Task: estimate the LAK on r2SCAN geometries result for a Ga atom (bonded to 4 O; 2.85 Å from the defect) at an O vacancy holding one H (charge +1; as H on metal; the missing O was bonded to 1 In and 2 Zn; nearest metals Zn at 2.0 Å, In at 2.1 Å, Zn at 2.3 Å, Ga at 2.8 Å and Ga at 3.0 Å) in amorphous-phase InGaZnO4 (remark: such values missed their lab check; a learned potential made the glass).
Answer: ⁷¹Ga quadrupolar coupling constant C_Q 16.5 MHz